| Compound | Symmetry | Case | Functional | Remark | Result |
|---|---|---|---|---|---|
| 5-layer stack of BN in Ab Ca Bc Ab Ba stacking | - | stacking written from the bottom layer up, anion sites capitalized | r²SCAN+rVV10 | not checked against measurements | average electrostatic potential at the atoms of layer 5 relative to those of layer 4 (layers numbered from the bottom) -26.9 mV; Δn_e transferred upwards from layer 4 to layer 5 0.14 ×10¹² cm⁻² |
| 2H-phase WS2 (P63/mmc) with 4.17% Ta-for-W substitution (dopant concentration 7.7×10²⁰ cm⁻³) | - | layered crystal in bulk form, neutral dopant superlattice, r2SCAN+rVV10 cell parameters of the undoped host, SOC excluded | HSE06 on r²SCAN+rVV10 geometries | this method missed its lab check | optical mass for E ∥ c in the rigid-band model of the undoped crystal at matched hole density 0.889 m_e; conductivity effective mass perpendicular to c for the undoped host with rigid bands at the same hole concentration 0.682 m_e |
| initially clean Ru(0001) after adsorption of 23.8 H atoms per nm² | - | 0.76 nm² supercell | r²SCAN+rVV10 | this method missed its lab check on level shifts | Φ 4.76 eV; ΔWF vs. unmodified surface -0.32 eV |
| Ga1 In1 O4 Zn1 | P2/m, No. 10 | Ti_Ga center, Ga and Zn ordered in rows, charge +1, atom: Ga with 4 O at 1.87 to 1.88 Å, 3.2 Å from the defect | HSE06 ΔSCF on r²SCAN geometries | such values missed their lab check, which had only other elements | E_B(Ga 2p) − E_B(Ga 2p, perfect crystal) 0.52 eV |
| gaseous SbCl2(OEt) | - | name: dichloro(ethoxo)antimony | ωB97M-V without VV10//ωB97X-D3(BJ) | - | dipole moment μ 1.61 D |
| reaction AlH2(dmap)* → AlH(dmap)* + H* on Al/Ni-terminated NiAl(110) | - | dmap: 1-dimethylamino-2-propoxide | r²SCAN+rVV10//rev-vdW-DF2 | this method puts whole depositions too far uphill | ΔE of reaction with adsorbates at infinite separation -0.28 eV |
| homogeneous gas reaction in which Pt(CH2CHCH2)2 oxidatively adds H2 to afford PtH2(CH2CHCH2)2 | - | - | ωB97M-V//ωB97X-D3(BJ) | this method missed its lab check on transition metals' reaction enthalpies | enthalpy change from reactants to products at 298 K 35.4 kJ/mol; ΔG_r at 1 bar and 100 °C 79.7 kJ/mol; ΔG_r at 1 bar and 200 °C 91.9 kJ/mol; ΔG_r at 1 bar and 300 °C 104.3 kJ/mol; ΔG_r at 1 bar and 400 °C 116.8 kJ/mol |
| formation of the SnBr2⁺/Cl⁻ ion pair in electron collisions with free SnClBr2 molecules | - | - | PBE0-D3(BJ)//ωB97X-D3(BJ) | not checked against measurements | thermochemical threshold E_th(0 K) 7.87 eV |
| H-covered InP(001)-2×2 | - | neutral Al atom on In's site, each dimer carrying one hydrogen atom, supercell area 1.39 nm² | ωB97M-V//r²SCAN+rVV10 | r2SCAN+rVV10 missed its lab check | segregation energy from the tenth atomic layer to the second atomic layer (negative if favourable) 0.13 eV; segregation energy from the tenth atomic layer to the fourth atomic layer (negative if favourable) -0.20 eV; segregation energy from the tenth atomic layer to the sixth atomic layer (negative if favourable) 0.00 eV; segregation energy from the tenth atomic layer to the eighth atomic layer (negative if favourable) -0.06 eV |
| dissociation of adsorbed CHCCHCCH into adsorbed CHCCHCC and H on the Al/Ir-terminated IrAl(110) surface | - | - | RPBE//rev-vdW-DF2 | a much lower path may exist | forward activation barrier from the adsorbed reactant 1.25 eV |
| layered hexagonal (held flat) GaN with Er on 4.17% of the cation sites | - | stress-free, one quasi-random Ga46Er2N48 cell | r2SCAN | not checked against measurements | a lattice parameter 3.331 Å; unit-cell parameter c 4.747 Å |
| gas-phase reaction TaCl4(OH) → TaCl4 + OH | - | - | a collision-limit estimate on PBE0-D3(BJ) | not checked against measurements | log10(k∞,max/s⁻¹) at 200 °C -27.3; log10(k∞,max/s⁻¹) at 300 °C -19.5; log10(k∞,max/s⁻¹) at 400 °C -14.0 |
| Hf2 Si1 | I4/mcm, No. 140 | random distribution of Hf on the Si sublattice, mean over directions with stationary atoms, defect-to-lattice-site ratio 6.2:100, or 19% of the silicon positions | r²SCAN + Kubo-Greenwood on PBEsol geometries | not checked against measurements | residual resistivity ρ_0 186 μΩ cm; residual electrical resistivity normalized by defect concentration 30 μΩ cm per % of sites |
| SiO2 on the polar planes of SiC (4H polytype) | - | Si atom (bonded to 1 H at 1.70 Å and 3 C at 1.80 to 1.83 Å; bonded to the added H; 6.1 Å into the 4H-SiC from the interface at the Si face (0001) of 4H-SiC) at interstitial H (charge +1; 4.5 Å into the 4H-SiC from the interface at the Si face (0001) of 4H-SiC) in a stack | PBEsol ΔSCF on HSE06 geometries | atoms' shifts narrowly missed their lab check; one small model of the interface; the frozen core made Si's shifts 12% too large in test molecules | Si 2p core-level shift relative to the same atom in the defect-free structure 0.98 eV; initial-state part of the defect-induced Si 2p BE shift (same atom, with vs. without the defect) 1.10 eV; final-state (screening) contribution to the Si 2p binding energy shift relative to the same atom in the defect-free structure -0.12 eV |
| dissociation of adsorbed CH3CH2C into CH3CHC* and H* on Al-terminated Al3Ta(110) | - | - | optB88-vdW//rev-vdW-DF2 | not checked against measurements | ΔE of reaction with adsorbates at infinite separation 0.46 eV |
| free-standing (100) film of 5 cation layers cut from body-centred tetragonal (P42/mnm) GaN | - | bare slab, Miller indices for a 5.5 × 5.5 × 3.2 Å cell | r²SCAN+rVV10 | not checked against measurements; the k-mesh can miss a band edge | E_vac − E_VBM averaged over both surfaces 5.83 eV; electron affinity averaged over both surfaces 3.59 eV; theoretical VBM–CBM gap (counting any surface states) 2.24 eV |
| slab model of the orthorhombic Pca21 ZrO2 (011) surface (free-standing, 8 cation layers) | - | polar axis along c, under -3% biaxial strain, 1 OH⁻ adsorbed on the positive surface and 1 H⁺ on the negative surface per 36 Å² cell | one-shot HSE06 on r²SCAN+rVV10 orbitals and geometries | not checked against measurements; it may have no barrier to the lower form; sensitive to the arrangement of H; only metastable; the k-mesh can miss a band edge | electron affinity (EA) based on the bulk conduction band edge, on the face with positive polarisation charge 2.34 eV; bulk-based EA of the negatively polarized surface 1.31 eV |
| Ag | Fm-3m | free-standing 1.85 nm thick (100) film, 9 atomic layers, 300 K, current along [011] | r2SCAN | not checked against measurements | conductance per unit width in the ballistic limit 20.6 G₀/nm; area-specific ballistic conductance G_bal/A 0.864 ×10¹⁵ S/m²; bulk-normalized ballistic conductance per area 0.952; relative conductivity σ/σ_bulk (constant-τ approximation, same τ for both) 0.890 |
| amorphous TiO2 substrate (OH density 4.1/nm²) after the Ru(tmm)(CO)3 precursor chemisorbs on O-H* without ligand loss to give O-Ru(CO)3(tmm·H)* | - | reaction Ru(CO)3(tmm·H)* + H2 → RuH(CO)3(tmm·H)* + H* (with that H on an atom that held the fragment, and then RuC7H8O3 leaves to the gas), 1.46 nm² periodic slab, gas held at 10 Pa | transition-state theory on r²SCAN+rVV10 | not checked against measurements; a lower path may exist; an upper limit; one patch of a glass that a learned potential made | log10 of the net rate per site in s⁻¹ at 150 °C, ignoring competing reactions -10.7; log10 of the net rate per site in s⁻¹ at 250 °C, ignoring competing reactions -8.0; log10 of the net rate per site in s⁻¹ at 350 °C, ignoring competing reactions -6.2; log10 of the net rate per site in s⁻¹ at 450 °C, ignoring competing reactions -4.9 |
| amorphous Ga-Zn oxide (Ga:Zn = 1:1) | - | Ga atom (neighbours O at 1.81, 1.85 and 1.90 Å; H at 1.62 Å; nearest metal Zn at 3.00 Å; 1.62 Å from the defect) at an O vacancy holding one H (charge 0; as H on metal; the missing O was bonded to 2 Ga and 1 Zn; nearest metals Zn at 1.8 Å, Ga at 1.9 Å, Ga at 2.1 Å, Zn at 3.4 Å and Ga at 3.5 Å) | HSE06 on r²SCAN geometries | not checked against measurements; a learned potential made the glass; this method's Ga and In couplings were 30 to 70% too small in two measured radicals; the isotropic part lacks core polarization; this form is never the stable one in HSE06 | ⁶⁹Ga isotropic hyperfine coupling constant 414 MHz; ⁶⁹Ga hyperfine tensor eigenvalue closest to zero 395 MHz; intermediate-magnitude principal value of the ⁶⁹Ga hyperfine tensor 396 MHz; largest-magnitude ⁶⁹Ga A-tensor principal component 451 MHz |
| 4H-SiC | P63mc | vacancy of Si next to a vacancy of Si, on the hexagonal site of Si and the hexagonal site of Si, net spin 6 μB at charge -2 and 5 μB at charge -3, in a metastable form at charge -2 | HSE06 + one-dimensional multiphonon theory | the same atoms are lower as another defect; the spin is unsure; the pair isn't bound at some charges; other routes probably dominate; such values missed their lab check badly, and real capture can be far faster | electron capture cross-section σ_n at 300 K via direct multiphonon emission, defect charge q = -2 before capture 2.7e-24 cm²; electron capture cross-section σ_n at 450 K via direct multiphonon emission, defect charge q = -2 before capture 1.6e-23 cm²; C_n (300 K, direct multiphonon capture, defect charge q = -2 before capture) 5.3e-17 cm³/s; E_a of the electron capture cross section around 300 K, defect initially in charge state -2 0.11 eV |
| adsorbed AlH3 on Al/Rh-terminated RhAl(110) | - | - | rev-vdW-DF2 | - | ΔZPE_ads 0.04 eV; total net Bader charge summed over the adsorbate atoms 0.71 e; ΔWF on adsorption, 1.01 nm² per adsorbate -0.14 eV; harmonic ν_max of the adsorbate 1915 cm⁻¹ |
| O vacancy near the amorphous Al2O3/amorphous SiO2 interface | - | 2.1 Å from interface 2 in a-Al2O3, coordinated by 3 Al | HSE06 | one site in one model; includes a wider rearrangement of the stack; this method missed its lab check | effective Hubbard correlation energy U of the defect at charge 0 2.68 eV |
| a free-standing (111) film of 5 cation layers cut from polar orthorhombic (Pca21) Hf0.5Zr0.5O2 | - | polar axis c, Hf and Zr in alternate planes, with 4 HF taken up on each face per 45 Å² cell | r²SCAN+rVV10 | not checked against measurements; includes the effect of the field from its faces' net charge | half the slab's total excess 2D stress along the 7.14 Å lattice vector (tensile positive) -0.75 N/m; excess in-plane normal force per unit width per face perpendicular to the 7.14 Å cell edge (positive in tension) 0.23 N/m; excess shear stress per face along the 7.14 Å cell edge (absolute value) 0.15 N/m |